According to r2SCAN meta-GGA, the (11-20) Hf4C3 surface in R-3m, no. 166 (8.2 Å film) has a density of states within about 0.2 eV of the Fermi energy of 0.416 states/eV per atom. At the r2SCAN meta-GGA level, the S_As defect in In3Al3P2As4 in C222, no. 21 (12.5% S) shows a calculated maximum gap around the Fermi energy of 1.330 eV and a calculated E_gap (HOMO-LUMO) of 0.000 eV. At the HISS level, the neutral V_Ti defect (site 2 of 2) in Ti3Ir2NiInAl2 in Amm2, no. 38 (27-atom cell) shows a density of states within about 0.4 eV of the Fermi energy of 0.426 states/eV per atom. According to r2SCAN meta-GGA, VCr2C2 in Cmc21, no. 36 has a D_calc of 6.494 g/cm3, an average nearest-neighbor distance of 1.968 angstrom, an a of 2.862 angstrom, a unit-cell parameter b of 9.317 angstrom, a lattice parameter c of 6.864 angstrom and an average distance from Cr to its 4 nearest neighbors of 2.015 angstrom. At the SevenNet-l3i5+D3(BJ) (machine-learned potential) level, Nb2CSTe in P3m1, no. 156 shows a volume per atom of 17.4 Å³/atom. According to r2SCAN meta-GGA, the neutral V_Fe defect (site 2 of 3) in Fe3Co3Pt2Ni2 in P4mm, no. 99 (40-atom cell) has a density of states within about 0.4 eV of the Fermi energy of 0.613 states/eV per atom, a DOS spin polarization near EF of -57.28 %, a net spin magnetisation per cell of 63.27 μB and a maximum local spin moment of 3.111 μB. According to rVV10, a 2D form of MnNi2S6 in C2/m, no. 12 (2 layers) has a cleavage energy Ecl of 0.45 J m⁻². According to r2SCAN+D3(BJ), the neutral Sn_i defect in ZrTaSn2S8 in P2/m, no. 10 (24-atom cell, from the pure elements) has a formation energy E_f of 1.38 eV. According to TM, the (10-10) PtCu2 surface in P-3m1, no. 164 (6.9 Å film) (remark: doubtful: it includes the strain energy of another functional's geometry) has an E_surf of 2.29 J m⁻². According to HSE06 hybrid DFT, the neutral V_O defect (site 8 of 8) in Mg2CdZn5O8 in R3m, no. 160 (48-atom cell, from the pure elements) (remark: doubtful: it includes the strain energy of another functional's geometry) has a formation energy E_f of 1.81 eV. According to OFR2, LaYCrN4 in P21/m, no. 11 (remark: doubtful: it includes the strain energy of another functional's geometry) has a ΔHf of -1.36 eV atom⁻¹. Experiment gives bulk USb (NaCl type, Fm-3m) a band gap of 0 eV (metallic, no gap). According to PBEsol+SOC, the (001) USb surface in Fm-3m, no. 225 (12.2 Å film) has a calculated E_gap of 0.00 eV.